## ordered CdSiAs<sub>1.5</sub>P<sub>0.5</sub> in No. 5
LDA results
remark: doubtful: it includes the strain energy of another functional's geometry
energy of mixing from CdSiP2 and CdSiAs2 in the I-42d structure: 2.848 meV/atom